the Td-WTe₂–1L-InSe interface was studied in r²SCAN+rVV10 with HSE06 band edges (remark: this method failed a lab check: a barrier's change between two contacts, against spectra), where its electron barrier equals 0.579 eV and its hole barrier equals 1.83 eV.

Within r²SCAN+rVV10, PdTe₂(0001) (P3̄m1) on Au(111) (Fm3̄m) is found to have a work of separation of 1.25 J/m², a shortest distance across of 2.71 Å and a contact potential of -0.354 eV.

Within r²SCAN+rVV10 with HSE06 band edges, MgSiAs₂(100) (I4̄2d) deposited on Si(110) (Fd3̄m), coincidence cell 2 is found to have a valence offset (film less substrate) of -0.541 eV and a conduction offset (film less substrate) of 0.100 eV.

Within DFT (r2SCAN), ScO2 (C2/m) is found to have a volume of 10.5 Å³/atom.

Within r²SCAN+rVV10, the Mg(0001)–1L-GaS interface is found to have a unrelaxed work of separation of 0.204 J/m², a spacing of 3.64 Å, a work function of the contact of 3.91 eV and a change of vacuum level on adding the sheet of 0.0689 eV.

YVO₄(110) (I4₁/amd) on B₆P(0001) (R3̄m) was studied in r²SCAN+rVV10, where its work of separation equals 2.50 J/m², its shortest distance across equals 1.44 Å and its interface dipole equals -0.825 eV.

Within r²SCAN+rVV10 with HSE06 band edges, Ag₂MoO₄(110) (Fd3̄m) deposited on SrTiO₃(110) (Pm3̄m) is found to have a valence offset (film less substrate) of 0.176 eV and a conduction offset (film less substrate) of 0.336 eV.

Tl(0001) on YVO4(100) (zircon structure) was studied in r²SCAN+rVV10 (remark: this method failed a lab check: a work of adhesion's change between two substrates), where its work of separation equals 0.470 J/m², its work of adhesion (at most twice the metal's surface energy) equals 0.466 J/m² and its contact angle equals 90.3 degrees.

Within r²SCAN+rVV10 with HSE06 band edges, PbZrO₃(100) (Pbam) deposited on YScO₃(001) (Pnma) is found to have a valence offset (film less substrate) of 0.869 eV and a conduction offset (film less substrate) of -1.90 eV.

La3MgBi5 (P63/mcm) was studied in DFT (r2SCAN), where its work of adhesion to MgO(001) by r2SCAN equals 0.28 J/m², its energy of the interface with MgO(001) by r2SCAN equals 1.28 J/m² and its wetting ratio with MgO(001) by r2SCAN equals 0.30.

RbLuO₂(0001) (R3̄m) deposited on CeO₂(111) (Fm3̄m) was studied in r²SCAN+rVV10 with HSE06 band edges, where its valence offset (film less substrate) equals 2.02 eV and its conduction offset (film less substrate) equals 3.71 eV.

Within r²SCAN+rVV10, P-3m1 Nd2O3(0001) on P63mc ZnO(0001)B, fit 2 is found to have a work of separation of 1.46 J/m² and a shortest distance across of 2.21 Å.

Ta₂C(0001) (P3̄m1) on Zr₂N₂S(0001) (P6₃/mmc) was studied in r²SCAN+rVV10, where its shortest distance across equals 2.10 Å and its interface dipole equals 1.00 eV.

Im-3m Li(111) on Pn-3m SiC2N4(111) was studied in r²SCAN+rVV10, where its shortest distance across equals 1.98 Å.

Within r²SCAN+rVV10, Ni₂Ge(001) (Pnma) on CaF₂(111) (Fm3̄m) (remark: this method failed a lab check: work of separation) is found to have a work of separation of 0.569 J/m².

Fm-3m SrS(100) on R-3m NaInSe2(11-20) was studied in r²SCAN+rVV10 with HSE06 band edges, where its valence offset (film less substrate) equals -0.116 eV and its conduction offset (film less substrate) equals 1.52 eV.

Within r²SCAN+rVV10 with HSE06 band edges, the Al(110)–1L-HfS₂ interface (remark: this method failed a lab check: a barrier's change between two contacts, against spectra) is found to have an electron barrier of 0.272 eV and a hole barrier of 1.78 eV.

Within r²SCAN+rVV10, Fm-3m Au(111) on Pnma YF3(010) is found to have a shortest distance across of 2.68 Å and an interface dipole of 0.403 eV.

a SnSr electrode on amorphous ZrO₂ was studied in DFT (r2SCAN) (remark: a learned potential made the glass; this method failed a lab check: effective work function on HfO₂), where its effective work function equals 3.56 eV.

TmIn₃(100) (Pm3̄m) on Bi₂Ru₂O₇(100) (Fd3̄m) was studied in r²SCAN+rVV10, where its work of separation equals 3.47 J/m², its shortest distance across equals 2.03 Å and its contact potential equals -0.665 eV.

Within DFT (r2SCAN), TaSi2 on SiGe(001) is found to have an interface energy of 1.67 J/m².

I-42d AgAlS2(101) on C2/m Ga2O3(100) was studied in r²SCAN+rVV10 with HSE06 band edges, where its valence offset (film less substrate) equals 2.30 eV and its conduction offset (film less substrate) equals 1.32 eV.

Nd₂O₂S(011̄1) (P3̄m1) deposited on GaAs(110) (F4̄3m), coincidence cell 3 was studied in r²SCAN+rVV10 with HSE06 band edges (remark: 4f levels left out), where its valence offset (film less substrate) equals -1.57 eV and its conduction offset (film less substrate) equals 1.01 eV.

Fm-3m RbI(110) on Cmc21 Ge2ON2(110) was studied in r²SCAN+rVV10, where its work of separation equals 0.760 J/m², its shortest distance across equals 2.59 Å and its interface dipole equals -1.14 eV.